GGA-PBEsol gives the band of the O-H stretch of OH bonded to Si (2 modes per cell) at the reacting site after the step O-MoOCl3* + H → O-MoOCl2* + HCl (earlier: MoOCl4 binds at O-H and loses Cl as HCl) on α-cristobalite SiO2(101) slab bearing 4.9 single silanols (≡Si-OH) per square nanometer of surface (A_cell = 1.6 nm²) (remark: not checked against measurements; the product may have lower forms) an IIR per cell (E ⊥ surface) of 16 km/mol.